First-principles data

Si (Fd-3m) with Sb on 0.781% of the Si sites (3.9×10²⁰ cm⁻³), periodic array of neutral dopants, at the undoped r2SCAN lattice, no spin-orbit coupling / TASK on r2SCAN geometries (remark: the same calculation in HSE06 missed its lab check) / computed doped-minus-undoped band gap difference using the host-like band edges: -0.020 eV
Tl-doped Si (Fd-3m, 7.7×10²⁰ cm⁻³, 1.56 at.% substitutional Tl), neutral dopants arranged periodically, fixed undoped r2SCAN cell, without spin-orbit interaction / LAK on r2SCAN geometries (remark: the same calculation in HSE06 missed its lab check) / computed doped-minus-undoped band gap difference using the host-like band edges: -0.226 eV
diamond-structure Ge (Fd-3m) in which Al replaces 1.85% of the atoms (N_Al = 8.1×10²⁰ cm⁻³), periodic dopants in charge state q = 0, undoped lattice parameters from r2SCAN, w/o SOC, CB edge taken as Ec(L) / HSE06 on r2SCAN geometries (remark: this method missed its lab check; the band edge that is followed isn't the host's outermost in this method) / computed doped-minus-undoped band gap difference using the host-like band edges: -0.043 eV
SnO2 (P42/mnm) with P on 4.17% of the Sn sites (1.1×10²¹ cm⁻³), periodic array of neutral dopants, at the undoped r2SCAN lattice, no spin-orbit coupling / TASK on r2SCAN geometries (remark: the same calculation in HSE06 missed its lab check) / computed doped-minus-undoped band gap difference using the host-like band edges: -0.367 eV
Nb-doped 2H-MoS₂ (P63/mmc, 12.5% of Mo sites substituted, 2.3×10²¹ cm⁻³), neutral dopants periodically arranged in the layered bulk, cell fixed to the undoped r2SCAN+rVV10 one, spin-orbit interaction omitted / TASK on r2SCAN+rVV10 geometries (remark: the same calculation in HSE06 missed its lab check; the band edge that is followed isn't the host's outermost in this method) / computed doped-minus-undoped band gap difference using the host-like band edges: -0.162 eV
2H-WS2 (P63/mmc) with N on 1.56% of the S sites (5.7×10²⁰ cm⁻³), bulk layered crystal, periodic array of neutral dopants, at the undoped r2SCAN+rVV10 lattice, no spin-orbit coupling / TASK on r2SCAN+rVV10 geometries (remark: the same calculation in HSE06 missed its lab check) / computed doped-minus-undoped band gap difference using the host-like band edges: -0.101 eV
zinc-blende SiC (3C, F-43m) with 3.12% Al substitution on the Si sublattice (1.5×10²¹ dopants/cm³), neutral dopants arranged periodically, fixed undoped r2SCAN cell, without spin-orbit interaction / HSE06 on r2SCAN geometries (remark: this method missed its lab check) / computed doped-minus-undoped band gap difference using the host-like band edges: -0.056 eV
R3m InGaZnO₄ with 25% of the In atoms replaced by Hf (3.1×10²¹ cm⁻³), crystalline, Ga and Zn in distinct layers, ordered neutral dopants, lattice constants fixed at pristine r2SCAN values, SOC neglected / r2SCAN (remark: the same calculation in HSE06 missed its lab check) / computed doped-minus-undoped band gap difference using the host-like band edges: 0.075 eV
P63mc ZnO containing 1.2×10²¹ cm⁻³ of Nb_Zn substitutional defects (2.78% of Zn sites), periodic array of neutral dopants, at the undoped r2SCAN lattice, site symmetry m, no spin-orbit coupling / TASK on r2SCAN geometries (remark: the same calculation in HSE06 missed its lab check; another form is close in energy, and other methods may prefer it) / computed doped-minus-undoped band gap difference using the host-like band edges: -0.013 eV
heavily thallium-doped germanium (Fd-3m, 3.12% of sites substituted, 1.4×10²¹ cm⁻³), periodic dopants in charge state q = 0, undoped lattice parameters from r2SCAN, w/o SOC, CB edge taken as Ec(L) / HSE06 on r2SCAN geometries (remark: this method missed its lab check; the band edge that is followed isn't the host's outermost in this method) / computed doped-minus-undoped band gap difference using the host-like band edges: -0.182 eV
Zn-doped InAs (F-43m, 5.6×10²⁰ cm⁻³, 3.12% of In sites substituted), ordered doping with neutral centers, lattice parameters constrained to undoped r2SCAN+rVV10 values, excluding spin-orbit coupling / TASK on r2SCAN geometries (remark: the same calculation in HSE06 missed its lab check) / computed doped-minus-undoped band gap difference using the host-like band edges: 0.003 eV
Al-substituted 4H-SiC (P63mc, 6.25% of Si atoms replaced, dopant density 3.0×10²¹ cm⁻³), neutral impurity under periodic boundary conditions, hexagonal-layer site surrounded by 4 C, site-symmetry group 3m, cell held at the undoped r2SCAN lattice, without spin-orbit coupling / HSE06 on r2SCAN geometries (remark: this method missed its lab check; another form is close in energy, and other methods may prefer it) / computed doped-minus-undoped band gap difference using the host-like band edges: -0.219 eV
Al-substituted 4H-SiC (P63mc, 2.08% of Si atoms replaced, dopant density 1.0×10²¹ cm⁻³), neutral impurity under periodic boundary conditions, hexagonal-layer site surrounded by 4 C, site-symmetry group 3m, cell held at the undoped r2SCAN lattice, without spin-orbit coupling / TASK on r2SCAN geometries (remark: the same calculation in HSE06 missed its lab check; another form is close in energy, and other methods may prefer it) / computed doped-minus-undoped band gap difference using the host-like band edges: -0.004 eV
InGaZnO4 (R3m) with Ta on 6.25% of the Ga sites (7.7×10²⁰ cm⁻³), crystal with Ga and Zn in separate layers, periodic array of neutral dopants, at the undoped r2SCAN lattice, no spin-orbit coupling / r2SCAN (remark: the same calculation in HSE06 missed its lab check) / computed doped-minus-undoped band gap difference using the host-like band edges: 0.018 eV
P63mc ZnO containing 1.2×10²¹ cm⁻³ of Si_Zn substitutional defects (2.78% of Zn sites), neutral dopants arranged periodically, fixed undoped r2SCAN cell, without spin-orbit interaction / TASK on r2SCAN geometries (remark: the same calculation in HSE06 missed its lab check) / computed doped-minus-undoped band gap difference using the host-like band edges: -0.182 eV
C-doped GaAs (F-43m, 3.4×10²⁰ cm⁻³, 1.56% of As sites substituted), neutral dopants arranged periodically, fixed undoped r2SCAN cell, without spin-orbit interaction / TASK on r2SCAN geometries (remark: the same calculation in HSE06 missed its lab check) / computed doped-minus-undoped band gap difference using the host-like band edges: -0.109 eV